crystal	system	method	remark	result
rock salt AlN with Cr on 41.7% of the cation sites	stress-free, one quasi-random Al28Cr20N48 cell	r2SCAN	not checked against measurements; an electronic state is unsure	lattice constant a 4.104 Å
heavily Te-doped 4H-SiC (P6_3mc) with 6.25% substitution on the Si sublattice (3.0×10²¹ cm⁻³)	r2SCAN cell dimensions of the dopant-free crystal, periodic neutral dopants, k site 4-fold coordinated by C, local point group m, spin-orbit effects excluded	HSE06 on r2SCAN geometries	not checked against measurements; its carriers are neither clearly free nor bound	shift on doping of the lowest level into which the valence band edge splits (majority spin) -0.214 eV; spectral weight of the lowest level into which the valence band edge splits (majority spin) 14 %; shift on doping of the second-lowest level into which the valence band edge splits (majority spin) -0.124 eV; spectral weight of the second-lowest level into which the valence band edge splits (majority spin) 77 %